First-principles data

[optB88-vdW] SnPtSe4 (space group P2/m), sheet, 2 layers: computed smallest direct gap = 0.952 eV
[PBEsol] monoclinic Y₂Sc₃InN₆ (space group Cm): hole mass (harmonic mean over directions) = 0.547 m_e